First-principles data

clean ($\bar{1}$11) face of HfO$_2$ in the monoclinic phase, C atom (bonded to O and W, and to O of the surface) of intact adsorbed W(CO)6, θ = 0.76 nm⁻² / HSE06 ΔSCF on r2SCAN+rVV10 geometries (remark: its lab check passed, but had no case like this; less sure, as electrons probably drifted into a level that the hole pulls down) / C 1s binding energy (referenced to the vacuum level of the adsorbate-free surface, calibrated to one measured line) 292.60 eV
amorphous Ga2O3, Ga atom (with a share of the trapped electrons; neighbours O at 1.90, 1.93 and 1.96 Å; nearest metal Ga at 2.43 Å; 1.86 Å from the defect) at an O vacancy holding one H (charge -1; as H on metal; the missing O was bonded to 3 Ga; nearest metals Ga at 1.9 Å, Ga at 1.9 Å, Ga at 2.0 Å, Ga at 2.6 Å and Ga at 3.2 Å) / HSE06 on r2SCAN geometries (remark: such values missed their lab check; a learned potential made the glass; metals trap two of the electrons) / ⁷¹Ga NMR quadrupolar coupling parameter C_Q -33.8 MHz / electric-field-gradient (EFG) asymmetry η 0.36
elementary step *H$_2$O$_2$ → 2 *OH on Mo(110) in the presence of 1.8 preadsorbed CH$_2$CHCHCH$_2$ species per nm², A = 1.12 nm² / r2SCAN+rVV10//rev-vdW-DF2 (remark: the same calculation in rev-vdW-DF2 missed its lab check on clean surfaces' barriers; the layer has a lower arrangement that the search missed; a lower path, on which other bonds change too, may exist; no saddle, as the path falls straight to the products; a reactant or product has no intact minimum) / maximum energy along the proposed path relative to the separately adsorbed products 5.71 eV / maximum energy along the proposed reaction path, relative to the gas-phase reactant -0.90 eV
adsorbed HfF reacting with adsorbed H to give adsorbed Hf and adsorbed HF on Si-terminated HfSi(210) (axes b < c < a) / harmonic transition-state theory on rev-vdW-DF2 (remark: this method missed its lab check on barriers; a lower minimum lies just before the saddle) / log10 of the forward rate coefficient in s⁻¹ per surface site at 200 °C, for unit coverages of the reactants -15.3 / log10 of the forward rate coefficient in s⁻¹ per surface site at 300 °C, for unit coverages of the reactants -10.4 / log10 of the forward rate coefficient in s⁻¹ per surface site at 400 °C, for unit coverages of the reactants -6.9
Pd segregated to the coincidence interface between Mo(001) and TiN(001), solute on an Mo site 3.1 Å from the interface, one per 0.79 nm², 8:9 cell match, 45° rotation, TiN strain -0.7% and -0.7% / DFT (r2SCAN) (remark: not checked against measurements; an idealized interface, with no sites tried inside the TiN) / impurity segregation energy with respect to the substitutional position in bulk Mo (negative = attractive) -1.16 eV
(0001) surface of β-Si$_3$N$_4$ with NH$_2$ and NH coverages of 6.0 and 6.0 nm⁻², C atom (in a molecule with no bond to the surface; bonded to 3 H and N; one of 6 alike) of intact adsorbed ZrCp(NMe2)3, θ = 0.67 nm⁻² / PBEsol ΔSCF on r2SCAN+rVV10 geometries (remark: not checked against measurements) / shift in C 1s binding energy from that of C bonded to 3 H and N in tris(dimethylamido)cyclopentadienylzirconium vapour -1.06 eV
wurtzite ZnO, clean (10$\bar{1}$0) surface, ordered monolayer of the carboxylic acid C8H8O2 (R-COOH → RCOO* + H*, R = benzyl, H* on a surface anion), molecules packed at 2.98 per nm², 1 to a cell / rev-vdW-DF2 / avg. no. of bonds to substrate 2 per molecule / average adsorbate–substrate bond length d(O–Zn) 2.01 angstrom
(2×1)-reconstructed Ge(100) surface with each dimer capped by one SH and one H and all SH on the same side of the row, band of the Mo-O stretch of O bonded to Mo (the higher in wavenumber of 2 such; one mode per cell) at the reacting site after the step S-H* + MoO2Cl2 → S-MoO2Cl* + HCl, simulation cell of 1.3 nm² / r2SCAN+rVV10 (remark: the product may have lower forms) / average length of the bonds undergoing the stretching vibration 1.683 angstrom / Cartesian spring constant between the bonded atoms along the internuclear axis 49.7 eV/Å²
amorphous InZnO_x (In/Zn = 1/3), O atom (bonded to 4 Zn; 2.66 Å from the defect) at interstitial H (charge -1; as a hydroxyl; nearest metals Zn at 2.3 Å, Zn at 2.4 Å, Zn at 2.5 Å, Zn at 2.5 Å and Zn at 2.5 Å) / LAK on r2SCAN geometries (remark: such values missed their lab check; a learned potential made the glass; it may ionize in a larger cell; metals trap two of the electrons, and in HSE06 such forms are almost never as stable as charge +1) / ¹⁷O C_Q 1.87 MHz
Ge dangling bond back-bonded to three O atoms near the GeO$_2$/Ge(110) interface, 2.0 Å into the amorphous GeO2 from interface 2, total charge 0, reaction: Ge• + H2 → Ge-H + H / DFT (r2SCAN) (remark: one path at one site in one model; an end point may not be fully relaxed; the end is hardly a minimum; only H's modes are counted; not checked against measurements) / ZPE correction to E$_a$,fwd with ordinary hydrogen (protium) -0.097 eV / zero-point energy of the transition state minus that of the reactant state, with deuterium -0.069 eV / ZPVE correction to the reverse reaction barrier with H -0.008 eV / zero-point energy correction to the reverse barrier for deuterium -0.006 eV / ZPE correction to the reaction energy (H) -0.089 eV / reaction ZPE change, products minus reactants, with D -0.063 eV
gas-phase formation of GaH$_2$(C$_2$H$_5$) and SiH$_3$CH$_2$CH$_3$ from GaH(C$_2$H$_5$)$_2$ and SiH$_4$ via ligand exchange / transition-state theory with Eckart tunneling on PW6B95-D3(BJ)//ωB97X-D3(BJ) (remark: not checked against measurements) / decadic logarithm of the reaction rate constant in cm³ per molecule per second at 100 °C in the high-pressure limit -29.0 / decadic logarithm of the reaction rate constant in cm³ per molecule per second at 200 °C in the high-pressure limit -25.9 / decadic logarithm of the reaction rate constant in cm³ per molecule per second at 300 °C in the high-pressure limit -23.8 / decadic logarithm of the reaction rate constant in cm³ per molecule per second at 400 °C in the high-pressure limit -22.3
W substitution for Ni at the (101) TB in MnP-type NiSi, segregation site: most compressed Ni, boundary area per solute atom = 1.01 nm² / DFT (r2SCAN) (remark: not checked against measurements) / E$_{seg}$ vs. substitutional solute in bulk NiSi (E$_{seg}$ < 0: segregation favored) 0.85 eV
amorphous GaZnO_x (Ga/Zn = 5/1), O atom (bonded to 3 Ga; 3.18 Å from the defect) at an O vacancy (charge +2; the missing O was bonded to 3 Ga; nearest metals Ga at 1.8 Å, Ga at 2.4 Å, Ga at 2.6 Å, Ga at 2.9 Å and Ga at 3.3 Å) / DFT (r2SCAN) (remark: not checked against measurements; a learned potential made the glass; includes a lasting rearrangement of the glass; without the cell's charged background, about 0.2 eV higher per unit of positive charge; with the core hole its sign may differ) / O 1s binding energy shift without final-state effects, relative to the O average in the defect-free film 0.23 eV / initial-state O 1s core-level binding energy shift relative to the same atom in the defect-free structure -0.28 eV
cubic yttria, Si–vacancy complex ($\mathrm{Si_{Y}}$–$\mathrm{V_{O}}$), charge +1, on the Y site with 6 O at 2.25 to 2.33 Å, atom: Y with 5 O at 2.20 to 2.29 Å, 2.4 Å from the defect / PBEsol ΔSCF on r2SCAN geometries (remark: such values missed their lab check, which had only other elements) / yttrium 3d core-electron binding energy minus its value at the same site in the defect-free lattice 0.34 eV / Y 3d BE shift referenced to the mean over Y sites in the pristine host 0.31 eV
cubic Al$_8$SbAs$_7$ (#216), Al-site Er ($\mathrm{Er_{Al}}$), site 16e of an ordered alloy, 4 As neighbours, ⟨d⟩ = 2.48 Å, most favourable growth regime, elemental-referenced chemical potentials of -2.27 eV (Er) and 0 eV (Al) / r2SCAN with HSE06 band edges (remark: the guest's 4f shell is frozen; not checked against measurements) / defect formation energy of the 0 charge state for E$_F$ at the valence band edge 1.69 eV / energy of defect formation with the Fermi level at the gap centre 1.69 eV
hexagonal La2O3 (P-3m1), Co on La's site, charge +1, spin 5/2, about C3v symmetry, nucleus: O with 1 Co at 1.84 Å and 3 La at 2.40 Å, 1.84 Å from the atom with the most spin / r2SCAN on HSE06 geometries (remark: in a test radical the isotropic part was over 25% off the all-electron value) / isotropic hyperfine interaction with the oxygen-17 nucleus -16.5 MHz / uniaxial hyperfine constant b of the oxygen-17 nucleus (A∥ = a + 2b) -4.50 MHz
SiI$_3$OH* → SiI$_3$* + OH* on Si-terminated Mo$_5$Si$_3$(110) / r2SCAN+rVV10//rev-vdW-DF2 (remark: the same calculation in rev-vdW-DF2 missed its lab check; an adsorbed state has a lower form, perhaps behind a barrier; the path may rise further; only an estimate, as no saddle converged) / forward barrier E$_a$,fwd, referenced to the adsorbed reactant 0.27 eV
a-SiO$_2$ with 4.1 F atoms/nm², etch step (*O)2SiF2 + FNO(g) → (*O)SiF3 + *ONO (FNO breaking the Si-O back bond; once the site has reacted with 1 HF), Si center, neighbors before reaction F (1.56 Å), F (1.57 Å), O (1.60 Å) and O (1.60 Å), scission of the 1.60 Å bond, 1.45 nm² cell / r2SCAN+rVV10 (remark: not checked against measurements; one patch of a glass that a learned potential made; one site of one small amorphous model; the surface is metastable, as it has a lower form) / reactant adsorption energy (negative if bound) -0.43 eV / reaction energy from separated reactants to product -0.36 eV / product energy relative to the separated reactants at the best site found -0.53 eV
Be on Hf's site in amorphous Hf41Si11N48, mean over sites / RPBE on r2SCAN geometries (remark: not checked against measurements; a learned potential made the glass; some hops don't start from their lowest state; only 2 sites gave a value; sites were chosen for an easy hop of the host's atom) / hopping barrier to a neighbouring vacant Hf site 0.79 eV
interstitial O$_2$ molecule in a-InGaO with In:Ga = 1:2, mean over near-void sites / HSE06 (relaxed in HSE06) (remark: a learned potential made the glass; not checked against measurements; it may sooner change its charge at most sites; a lower hop is often missed; one hop doesn't show how mobile it is; the sites that gave a value needn't be typical) / lowest E$_m$ (single O$_2$ hop, q = 0) 1.58 eV
stibnite antimony sulfide, Sb-site Cr ($\mathrm{Cr_{Sb}}$), 4c Wyckoff site, 5 S neighbors, mean distance 2.70 Å / DD-RSH-CAM (remark: a charge may not be stable; this method missed its lab check) / minimum stable charge q$_{min}$ -3 e
H$_2$O adsorbate on Rh(100) / r2SCAN+rVV10//rev-vdW-DF2 (remark: the same calculation in rev-vdW-DF2 missed its lab check) / ΔE$_{ads}$ (negative for stable adsorption) -0.65 eV
bare NiAl (110) substrate, C atom (in a molecule with no bond to the surface; bonded to 3 H and C) of intact adsorbed Pt(MeCp)Me3, θ = 1.08 nm⁻² / PBEsol ΔSCF on r2SCAN+rVV10 geometries (remark: not checked against measurements) / core-level C 1s binding-energy shift (relative to C bonded to 3 H and C in gaseous Pt(MeCp)Me3, after adding the adsorbate-free surface's work function) -1.17 eV
the gas-phase protolysis MoO2(acac)2 + HCl → MoO2(acac)Cl + Hacac, Hacac: acetylacetone (enol), acac: acetylacetonate / transition-state theory with Eckart tunneling on PW6B95-D3(BJ)//ωB97X-D3(BJ) (remark: the same calculation in ωB97M-V missed its lab check on rates) / decadic logarithm of the reaction rate constant in cm³ per molecule per second at 100 °C in the high-pressure limit -18.1 / decadic logarithm of the reaction rate constant in cm³ per molecule per second at 200 °C in the high-pressure limit -17.1 / decadic logarithm of the reaction rate constant in cm³ per molecule per second at 300 °C in the high-pressure limit -16.4 / decadic logarithm of the reaction rate constant in cm³ per molecule per second at 400 °C in the high-pressure limit -15.8